{"formula": "gaseous Nb(O)H(OiPr)2⁺", "case": "doublet, rearranged, cation of: hydridodiisopropoxooxoniobium", "xc": "ωB97X-D3(BJ)", "zero-point energy [eV]": 5.732}
{"formula": "bare GaN (10-10) substrate", "case": "surface Ga atom (bonded to 3 N, and to N of the adsorbate; 0.1 Å below the adsorbate-free surface's top heavy atom; one of 2 alike) beside reacted SiH(NMe2)3 (split into C4H13N2Si (on Ga and N) and C2H6N (on Ga)), adsorption density 1.01 nm⁻²", "xc": "r2SCAN+rVV10", "remark": "other products may be lower", "shortest Ga–N bond length [angstrom]": 1.85, "largest bond length d(Ga–N) [angstrom]": 1.95, "Ga(surface)-N(adsorbate) bond distance [angstrom]": 2.06}
{"formula": "amorphous Al2O3 with a surface F coverage of 7.2 nm⁻²", "case": "etch step HCl(g) → Cl (on 1 Al) + H (on 1 O), with the surface's O-Al and O-Al parted (HCl splitting its H-Cl bond, starting over Al and O), 1.11 nm² supercell", "xc": "r2SCAN+rVV10", "remark": "one patch of a glass that a learned potential made; the surface is metastable, as it has a lower form", "zero-point vibrational energy (ZPVE) correction to the barrier height from the adsorbed state [eV]": -0.06, "change in zero-point energy from the separated reactants to the transition state [eV]": 0.00, "ZPE correction to E_ads (before reaction) [eV]": 0.06}
{"formula": "rutile TiO2", "sg": "P42/mnm", "case": "Ir on Ti's site, charge +2, spin 3/2, about D2h symmetry, nucleus: O with 1 Ir at 1.94 Å and 2 Ti at 2.01 to 2.02 Å, 1.94 Å from the atom with the most spin, mean of 2 alike", "xc": "HSE06", "¹⁷O principal hyperfine coupling constant (smallest in magnitude) [MHz]": -0.79, "¹⁷O principal hyperfine coupling constant (middle by magnitude) [MHz]": 4.88, "largest-magnitude principal value of the ¹⁷O hyperfine tensor [MHz]": -7.98, "A_iso^core(¹⁷O) [MHz]": 4.16}
{"formula": "hydroxylated monoclinic ZrO2(-111), with 4.5 bridging OH per nm²", "case": "F atom (in ClF; bonded to Cl) of reacted ClF3 (split into ClF (on O) and 2 × F (on Zr)), coverage 0.75 per nm²", "xc": "HSE06 ΔSCF on r2SCAN+rVV10 geometries", "remark": "not checked against measurements; other products may be lower", "EB(F 1s) minus mean EB of the 3 F bonded to Cl in gaseous ClF3 [eV]": -5.17}
{"formula": "monoclinic (P21/c) HfO2 with Ca on 3.12% of the cation sites and Mo on 3.12% of the cation sites", "case": "stress-free, one quasi-random Hf30CaMoO64 cell", "xc": "PBEsol", "mean static dielectric constant at fixed strain": 19.1, "smallest principal component of the clamped static dielectric tensor": 15.5, "second-largest principal static permittivity at constant strain": 19.9, "largest principal static relative permittivity ε^S": 21.9}
{"formula": "Mo3Si", "sg": "Pm-3n", "case": "germanium on the silicon site", "xc": "PBEsol on r2SCAN geometries", "remark": "not checked against measurements", "solution energy of Ge relative to bulk Ge and bulk Si [eV]": 0.68}
{"formula": "gas-phase dissociative ionization e⁻ + Ir(iPr-amd)(C2H4) → Ir(C2H4)⁺ + iPr-amd + 2 e⁻", "case": "iPr-amd: N,N'-diisopropylacetamidinato", "xc": "ωB97M-V//ωB97X-D3(BJ)", "remark": "not checked against measurements", "thermochemical threshold at 0 K [eV]": 11.18}
{"formula": "substitutional Ga on an Hf site near the amorphous HfO2/amorphous InGaZn4O7 interface", "case": "interface 2, depth 2.1 Å into a-HfO2, 8 oxygen neighbors", "xc": "HSE06", "remark": "one site in one model; involves a charge at which the stack's own anions bond to each other; this method missed its lab check", "defect effective U parameter centered on charge state +1 [eV]": 1.31, "defect effective U parameter centered on charge state 0 [eV]": -1.14}
{"formula": "AlN", "case": "sulfur–sulfur complex (S_N–S_N), charge -1, spin 1/2, about Cs symmetry, nucleus: S with 4 Al at 2.21 to 2.37 Å, part of the defect, 3.35 Å from the atom with the most spin", "xc": "PBEsol on HSE06 geometries", "remark": "the isotropic part lacks core polarization", "A_iso(³³S) [MHz]": 2.92, "³³S axial hyperfine coupling constant b (where A∥ = a + 2b) [MHz]": 0.07}
{"formula": "monoclinic Ga2O3", "case": "vacancy–nitrogen complex (V_Ga–N_O), 4 O around the Ga site (mean 1.84 Å) and 3 Ga around the O site (mean 1.87 Å), M = 1 μ_B for charge -1, 0 μ_B for charge -2, charge -2 in its metastable form", "xc": "r2SCAN", "remark": "one charge is never the lowest (negative U); a lower electronic state was found; the host also self-traps holes; such values missed their lab check", "spectral width of the emission at T = 0 K (h⁺ capture, initial q = -2) [eV]": 0.48}
{"formula": "hexagonal La2O3", "sg": "P-3m1", "case": "bismuth on the lanthanum site, M_tot = 1 μ_B at q = +1, M_tot = 0 μ_B at q = 0", "xc": "HISS", "remark": "one charge is never the lowest (negative U); the host itself traps this carrier about as well; this method missed its lab check", "(0/+) level relative to the valence band maximum [eV]": 1.27, "(0/+) level's depth below the conduction band minimum [eV]": 4.62}
{"formula": "amorphous InGaZnO4 of low density (4.75 g/cm³)", "case": "O atom (of a hydroxyl; neighbours Ga at 1.97 Å (which has 4 O), In at 2.14 Å (5 O), Zn at 2.47 Å (4 O); H at 0.981 Å; 0.98 Å from the defect) at interstitial H (charge +1; as a hydroxyl; nearest metals Ga at 2.4 Å, In at 2.7 Å, Zn at 2.9 Å, In at 2.9 Å and Zn at 3.2 Å), 1 eV broadening, energy scale calibrated to ZnO's measured peak", "xc": "r2SCAN with a full core hole", "remark": "such values missed their lab check; a learned potential made the glass", "E_onset (O K-edge, σ = 0.25 Mb) [eV]": 533.80, "spectral centroid Ec of the oxygen K-edge absorption in the range 528 to 548 eV [eV]": 539.17, "O K-edge absorption peak energy (single peak) [eV]": 537.5}
{"formula": "In-Ga-O in the amorphous phase (In:Ga at. ratio 3:1)", "case": "Ga atom (with a share of the trapped electrons; neighbours O at 1.85, 1.88 and 1.95 Å; nearest metal In at 2.96 Å; 3.04 Å from the defect) at interstitial H (charge -1; as a hydroxyl; nearest metals Ga at 2.3 Å, In at 2.6 Å, In at 2.8 Å, Ga at 3.0 Å and In at 3.3 Å)", "xc": "r2SCAN", "remark": "not checked against measurements; a learned potential made the glass; the structure isn't a minimum in HSE06; it may ionize in a larger cell; metals trap two of the electrons, and in HSE06 such forms are almost never as stable as charge +1; includes a lasting rearrangement of the glass; without the cell's charged background, about 0.2 eV higher per unit of positive charge; with the core hole its sign may differ", "initial-state Ga 1s core-level shift (CLS) from the mean Ga binding energy in the defect-free film [eV]": 0.49, "defect-induced initial-state shift in the Ga 1s binding energy of the same atom [eV]": 0.23}
{"formula": "WZ AlN(0001) between (0001)-oriented ruthenium plates with no voltage across them", "case": "8 cation planes thick, hcp Ru strained to fit the film, abrupt single-domain model, with 2/3 N added for each outermost cation at its top interface, at the top electrode", "xc": "PBEsol on r2SCAN+rVV10 geometries", "remark": "the same calculation in r2SCAN+rVV10 missed its lab check; includes any change in the interface's bonding", "Φn(P away from electrode) − Φn(P toward electrode) [eV]": -1.16}
{"formula": "Sn_Ru substitutional defect in amorphous Ru70Ta30", "case": "unweighted average over sites", "xc": "r2SCAN", "remark": "not checked against measurements; a learned potential made the glass; sites were chosen for an easy hop of the host's atom", "solute–vacancy binding energy for an adjacent Ru vacancy (positive = attraction) [eV]": 0.68}